DFT results

compound & space group & theory & total (electronic + ionic) dielectric constant \\
\hline
Zr$_{3}$TiSn$_{4}$O$_{12}$ (zirconium titanium tin oxide) & Pm, no. 6 & HSE & 27.2 \\
KNa$_{2}$GaS$_{3}$ (potassium sodium gallium sulfide) & P2$_{1}$/c, no. 14 & r²SCAN & 8.1 \\
Ba$_{3}$Ga$_{4}$O$_{9}$ (barium gallium oxide) & P$\bar{1}$, no. 2 & PBE0 & 10.2 \\
Bi$_{12}$HfO$_{20}$ (bismuth hafnium oxide) & I23, no. 197 & r²SCANh & 50.7 \\